1. fluorinated m-HfO2(-111) at a coverage of 18.3 F atoms nm⁻², surface Hf atom (bonded to 4 F and 4 O; 2.2 Å below the adsorbate-free surface's top heavy atom) beside intact adsorbed EtSH, surface coverage 0.76 nm⁻²: HSE06 ΔSCF on r2SCAN+rVV10 geometries (remark: its lab check passed, but had no case like this; the surface is metastable, as it has a lower form; a bond of the surface opens; less sure for a transition metal in a compound) core-level Hf 4f7/2 binding-energy shift (relative to the substrate's own line) 0.99 eV